Simulation summary

[LAK] trigonal PtRu4 (#164): density of states within about 0.2 eV of the Fermi level = 0.917 states/eV per atom
[PBE] Hf2Ti3CN4 (R3m), -1% biaxial strain in the (0001) plane: volume = 10.5 Å³/atom